{"compound": "CdZn₄S₂Se₃", "space_group": "R3m, No. 160", "system": "(112̄0) facet, d_slab = 6.0 Å", "method": "HISS", "computed smallest direct gap [eV]": 3.359}
{"compound": "Al₃GaSb₄", "space_group": "P4̄3m, No. 215", "method": "DFT-PBEsol", "volume [Å³/atom]": 29}